## Sr2ZrSnO6 (I4/m)
DFT (PBE) results
electron band mass: 0.49 m_e

## Pt₄Se₅S₃, free-standing 2D crystal
HSE06@PBE results
remark: doubtful
ionization potential: 6.2 eV

## rhombohedral Li₂MnV₃O₈ (#146), neutral vacancy on the lithium sublattice (6-fold site), 28-atom simulation cell
DFT (r2SCAN) results
net spin magnetization integrated over the cell: 15 Bohr magnetons
largest on-site spin moment: 4.235 Bohr magnetons

## orthorhombic MnFePBr (#25), free-standing 2D crystal, 1L
DFT-LDA results
remark: doubtful: it includes the strain energy of another functional's geometry
E_f: 0.0 eV/atom

## zincblende ScN (#216)
DFT (PBEsol) results
E_f: -1.7 eV/atom
experiment: ScN (Fm-3m): formation enthalpy = -285 kJ/mol (298 K)

## orthorhombic Sc₂AlN₃ (#71), (001) surface plane, 4.6-Å-thick slab
DFT (PBE) results
E_surf: 2.9 J/m^2

## tetragonal GeSi₅N₈ (#82), neutral vacancy on the silicon sublattice (site 1 of 2), 28-atom host supercell, chemical potentials taken from the elemental phases
DFT (PBE) results
formation energy E_f: 10.1 eV

## rock-salt ZrC (Fm-3m)
LAK results
N(E) within ~0.4 eV of EF: 0.133 states/eV per atom

## zincblende MgSe (#216)
MACE-MPA-0+D3(BJ) (machine-learned potential) results
V/N: 26 Å³/atom

## trigonal LaLuO₃ (#156)
DFT (PBE) results
E_f: -3.5 eV/atom

## Fe2SSe (P4mm)
rev-vdW-DF2 results
N(E) within ~0.2 eV of EF: 0.631 states/eV per atom
mean magnitude of the group velocity on the Fermi surface: 2.725 10⁵ m/s

## Mg2SSe (P3m1), (11-20) surface, 8.3 Å film
DFT (PBE) results
electron affinity: 3.3 eV

## corundum-type In₂O₃, (0001) surface plane, 9.7-Å-thick slab
DFT (r2SCAN) results
E_surf: 1.4 J/m^2

## In5Sb4Bi (Imm2), Se substituting for Sb (site 2 of 2), 12.5% Se
DFT (PBEsol) results
unit-cell edge length a: 4.637 Å
b: 23.22 Å
length of lattice vector c: 6.540 Å
mean distance between the dopant and its 4 nearest neighbours: 2.784 Å
lattice volume change on a per-atom basis: -0.284 %

## Sn5Si3 (P-43m)
B3PW91 results
calculated Eg: 0.8 eV

## trigonal HfSnSSe₃ (#156), arsenic on the selenium site (site 1 of 3), substitution level 1/12
PBE+D3(BJ) results
unit-cell edge length a: 3.735 Å
length of lattice vector c: 11.78 Å
mean distance between the dopant and its 3 nearest neighbours: 2.663 Å
lattice volume change on a per-atom basis: -1.765 %